{"formula": "Ta3C2", "sg": "R3m", "xc": "PET-OMAD-S (machine-learned potential)", "volume per atom [Å3/atom]": 12.6}
{"formula": "Co20Ga3C6", "sg": "Fm-3m", "xc": "PBE", "lattice constant a [Å]": 10.36}